A nearest-neighbor V_Si–C_Si pair in diamond cubic elemental silicon (charge state -2, C1 symmetry, close to Cs) was studied in HSE06 at r2SCAN's lattice (remark: the ground state's spin is unsure), where its mean distance from C to 3 Si neighbours (for the defect's C, 64-site cell, one k-point) equals 1.872 Å.